Calculated properties

At the HSE level, Cs2NaAlBr3F3 (Fmm2) (remark: doubtful: it includes the strain energy of another functional's geometry) shows an energy relative to the composition-weighted average of Cs2NaAlF6 and Cs2NaAlBr6 in their Fm-3m forms of 16.21 meV atom⁻¹.

According to r²SCAN, tetragonal PdIn3Zn4 (#123) has a calculated E_gap of 0.00 eV.